Computed values

Task: estimate the vdW-DF-cx result for the (100) surface of HfVO4 [C2/m] (12.1 Å film) (remark: doubtful: it includes the strain energy of another functional's geometry).
Answer: surface energy 1.14 J/m^2

Task: estimate the r²SCAN result for the (010) surface of RhCu5Al6 [Cmmm] (12.6 Å film).
Answer: surface energy 1.22 J/m^2

Q: What does PET-OMat-S (machine-learned potential) give for the (100) orthorhombic Ta$_2$Si surface [Pnma] (d$_{slab}$ = 6.7 Å)?
A: The surface energy is 2.90 J/m^2.

Q: What does BLYP give for the (101) tetragonal Sc$_5$IrZn$_4$ surface [P4/mmm] (d$_{slab}$ = 12.8 Å) (remark: doubtful: it includes the strain energy of another functional's geometry)?
A: The surface energy is 1.39 J/m^2.

Q: What does GGA-PBEsol give for the (11-20) rhombohedral Fe$_3$Ni$_5$ surface [R3m] (d$_{slab}$ = 3.7 Å)?
A: The surface energy is 2.65 J/m^2.

Q: What does DFT-LDA give for the (110) surface of Pt4Pd4Zn [I4/mmm] (5.8 Å film) (remark: doubtful: it includes the strain energy of another functional's geometry)?
A: The surface energy is 2.30 J/m^2.

Q: What does r²SCAN give for the (010) monoclinic AuAsTe$_4$ surface [C2/m] (d$_{slab}$ = 4.2 Å)?
A: The surface energy is 0.22 J/m^2.

Q: What does HSE give for the (11-20) CaAl2Si2-type BaMg$_2$As$_2$ surface (d$_{slab}$ = 8.9 Å)?
A: The surface energy is 0.70 J/m^2.

Task: estimate the AM05 result for the (101) tetragonal PtIn$_2$ surface [I4/mcm] (d$_{slab}$ = 6.4 Å) (remark: doubtful: it includes the strain energy of another functional's geometry).
Answer: surface energy 0.98 J/m^2

Q: What does HSE give for the (100) tetragonal CaRhNiSi$_2$ surface [I-4m2] (d$_{slab}$ = 4.0 Å) (remark: doubtful: it includes the strain energy of another functional's geometry)?
A: The surface energy is 1.49 J/m^2.

Q: What does r²SCAN+rVV10 give for the (010) monoclinic V$_6$Mo$_2$Mn surface [C2/m] (d$_{slab}$ = 4.3 Å)?
A: The surface energy is 3.19 J/m^2.

Task: estimate the r²SCAN+D3(BJ)+SOC result for the (100) tetragonal Au$_2$Zn$_2$In surface [I4/mmm] (d$_{slab}$ = 9.2 Å) (remark: doubtful: it includes the strain energy of another functional's geometry).
Answer: surface energy 1.13 J/m^2